Calculated properties

| Formula | Theory | Remark | Result | measured |
|---|---|---|---|---|
| Rh on InP(110) | r2SCAN with HSE06 band edges | this method failed a lab check: a barrier's change between two contacts on one III–V crystal; this method failed a lab check: a barrier's change between two nitrides or other such compounds on Si or Ge | electron barrier 0.36 eV; hole barrier 0.98 eV | Rh on InP: Schottky barrier for holes = 0.31 eV ((100) face, p-type, in air) |
| Co₂FeAl(100)/BaHfN₂(001) contact | r2SCAN+rVV10 with HSE06 band edges | this method failed a lab check: a barrier's change between two metals on one substrate | electron barrier 0.34 eV; hole barrier 1.80 eV | - |
| cubic CdSe(110) on a tetragonal ZrO₂(100) substrate | r2SCAN+rVV10 | - | work of separation 0.70 J/m²; shortest distance across 2.25 Å; interface dipole 1.55 eV | - |
| interface between crystalline TaV and amorphous ZrO₂ | r²SCAN | a learned potential made the glass | work function of the parted electrode 4.622 eV; unrelaxed work of separation 4.099 J/m² | - |
| monoclinic MoO₂(101̄) on a Zr₃AlN(001) substrate | r2SCAN+rVV10 | - | work of separation 2.99 J/m²; shortest distance across 1.93 Å; contact potential 1.23 eV | - |
| vertical HfSeS/MoTe₂ heterostructure of monolayers | r2SCAN+rVV10 with HSE06 band edges | this method failed a lab check: barrier for holes | hole barrier from the lower sheet into the upper 0.980 eV | - |
| interface between InBi and 4H-SiC(0001) | r2SCAN with HSE06 band edges | this method failed its lab check | electron barrier 1.24 eV; hole barrier 1.90 eV | - |
| KCl(110)/ZrGeTe₄(010) heterojunction | r2SCAN+rVV10 with HSE06 band edges | - | valence offset (film less substrate) -2.87 eV; conduction offset (film less substrate) 3.09 eV | - |